First-principles data

crystal & symmetry & system & theory & remark & result & experimental value \\
\hline
In$_{2}$Pd & I4/mcm, No. 140 & neutral Pd interstitial, supercell of 24 atoms & HSE12 & - & density of states within about 0.4 eV of the Fermi energy 0.322 states/eV per atom & - \\
PbSe$_{2}$ & I4/mcm, No. 140 & Lu on the Pb site, 1 out of 8 & AM05 & doubtful & substitution energy -2.77 eV & - \\
AgCu$_{3}$ & P4/mmm, No. 123 & (110) facet, 7.6 Å slab & HSE03 & doubtful & density of states within about 0.2 eV of the Fermi energy 0.285 states/eV per atom & - \\
Sr3Mg2Au3Sn & Amm2 & (010) surface, 6.7 Å film & HSE12s & - & computed energy band gap 0.00 eV & - \\
Ge$_{3}$Si$_{4}$Sn$_{5}$ & Pm, No. 6 & neutral antisite Si on the Sn sublattice (site 5 of 5), supercell of 24 atoms & r2SCAN meta-GGA & - & density of states within about 0.4 eV of the Fermi energy 0.067 states/eV per atom & - \\
Hf$_{2}$N$_{3}$Sc$_{2}$ & P$\bar{1}$, No. 2 & neutral Hf vacancy, supercell of 28 atoms & GGA-PBEsol & - & density of states within about 0.4 eV of the Fermi energy 0.343 states/eV per atom & - \\
IrRh4 & R-3m & Ag substituting for Rh (next to 3 Ir and 9 Rh), 1 in 28 & GGA-PBEsol & - & density of states within about 0.4 eV of the Fermi energy 1.270 states/eV per atom & - \\
As$_{2}$Cs$_{4}$Zn & R$\bar{3}$m, No. 166 & - & GGA-PBEsol & - & softest optical mode frequency at q = 0 (negative if unstable) 27.38 1/cm & - \\
AuCu$_{8}$ & I4/mmm, No. 139 & (101) facet, 9.9 Å slab & r2SCAN+SOC & - & density of states within about 0.2 eV of the Fermi energy 0.319 states/eV per atom & - \\
Br$_{6}$GeSbTl & P312, No. 149 & neutral Li in an interstitial position, supercell of 27 atoms & PBEsol+D3 & doubtful: the moment doesn't fit the electron count, so bands are partly filled on this k-mesh & net magnetic moment of the simulation cell (spin only) 0.710 Bohr magnetons; maximum local spin moment 0.056 Bohr magnetons & - \\
C54 Si$_{2}$Ti & Fddd, No. 70 & - & OFR2 & - & computed energy band gap 0.00 eV & band gap 0 eV (face-centred orthorhombic, a metal, no gap) \\
OsSi$_{3}$Th & I4mm, No. 107 & neutral antisite Th on the Os sublattice, 25 atoms per supercell, pure elements as reference & r2SCAN+D3(BJ) & doubtful: it includes the strain energy of another functional's geometry & ΔE$_{f}$ 5.88 eV & - \\
InPtZr & F$\bar{4}$3m, No. 216 & neutral antisite Pt on the In sublattice, 24 atoms per supercell, pure elements as reference & HSE06 hybrid DFT & doubtful: it includes the strain energy of another functional's geometry & ΔE$_{f}$ 0.45 eV & - \\
S$_{2}$Sc$_{3}$ & R$\bar{3}$c, No. 167 & - & DFT-LDA & doubtful: it includes the strain energy of another functional's geometry & formation energy per atom -1.64 eV per atom & - \\
La2Pd3IrSn4 & P-4m2 & neutral La vacancy, 30-atom cell & N12 & - & density of states within about 0.4 eV of the Fermi energy 0.617 states/eV per atom & - \\
HfW2TiO8 & Immm & (001) surface, 10.3 Å film & GGA-PBEsol & doubtful: this method may have relaxed the cell to another structure than the given one & electron work function 4.26 eV & - \\
AgAu$_{9}$Cu$_{8}$ & Cm, No. 8 & distant dopant pair & GGA-PBEsol & - & density of states within about 0.4 eV of the Fermi energy 0.311 states/eV per atom & - \\
Ag$_{2}$Au$_{2}$Sr & I4/mmm, No. 139 & Li on the Ag site, 1 out of 10 & r2SCAN meta-GGA & - & density of states within about 0.4 eV of the Fermi energy 0.323 states/eV per atom & - \\
V6CrRu5 & Immm & - & PBEsol+DMFT & - & largest screened d-shell local moment in the paramagnetic phase 0.288 Bohr magnetons; largest instantaneous d-shell magnetic moment 1.894 Bohr magnetons; quasiparticle mass enhancement 1.287 & - \\
Rb$_2$KRhF$_6$(110) surface & Fm-3m, no. 225 & 9.4 Å film & HISS & - & ionisation energy 7.14 eV & - \\
NNbO$_{3}$Zr & P2$_{1}$, No. 4 & (100) facet, 14.9 Å slab & r2SCAN meta-GGA & - & E$_{surf}$ 1.37 J m-2 & - \\
Al$_{3}$CuPt$_{2}$ & P$\bar{4}$m2, No. 115 & neutral antisite Al on the Pt sublattice (next to 6 Al and 2 Cu), supercell of 24 atoms & HSE06 hybrid DFT & - & density of states within about 0.4 eV of the Fermi energy 0.341 states/eV per atom & - \\
SSe$_{5}$Sn$_{2}$Ta & P3m1, No. 156 & Pb on the Sn site (next to 6 Se), 1 out of 8 & MACE-MPA-0 (machine-learned potential) & doubtful: it includes the strain energy of another functional's geometry & substitution energy 1.12 eV & - \\
LiO$_{6}$Ti$_{3}$ & R3, No. 146 & neutral antisite Ti on the Li sublattice, 40 atoms per supercell, pure elements as reference & DFT-LDA & doubtful: it includes the strain energy of another functional's geometry & ΔE$_{f}$ -0.78 eV & - \\
AlAs$_{3}$In$_{7}$Sb$_{5}$ & P3m1, No. 156 & Sn on the Al site, 1 out of 4 & HSE06 hybrid DFT & doubtful & net magnetic moment of the simulation cell (spin only) 0.000 Bohr magnetons; maximum local spin moment 0.000 Bohr magnetons & - \\
BaCu2O2 & I41/amd & H substituting for O, 1 in 12 & r2SCAN+D4 & - & substitution energy 4.54 eV & - \\
B$_{2}$NbNi & Pnma, No. 62 & (001) facet, 4.1 Å slab & r2SCAN+rVV10 & - & E$_{surf}$ 3.33 J m-2 & - \\
Ba2AgZn4Ge3 & P-4m2 & neutral Ag vacancy, 40-atom cell, from the pure elements & HSE06 hybrid DFT & doubtful: it includes the strain energy of another functional's geometry & ΔE$_{f}$ -0.06 eV & - \\
CdMg$_{3}$S$_{6}$Zn$_{2}$ & Cm, No. 8 & neutral Mg vacancy (site 2 of 3), 36 atoms per supercell, pure elements as reference & r2SCAN meta-GGA & - & ΔE$_{f}$ 6.45 eV & - \\
AuS$_{2}$Tl & P4/mbm, No. 127 & Ag on the Au site, 1 out of 8 & MACE-MPA-0 (machine-learned potential) & - & substitution energy 0.62 eV & - \\
Si$_{3}$Y & I4/mmm, No. 139 & Gd on the Y site (site 1 of 2), 1 out of 8 & GGA-PBEsol & - & density of states within about 0.4 eV of the Fermi energy 0.380 states/eV per atom; spin polarization around the Fermi energy -3.58 %; net magnetic moment of the simulation cell (spin only) 6.689 Bohr magnetons; maximum local spin moment 6.864 Bohr magnetons & - \\
AlIn$_{2}$NP$_{2}$ & Imm2, No. 44 & (010) facet, 3.9 Å slab & DFT-LDA & - & ionisation energy 4.67 eV & - \\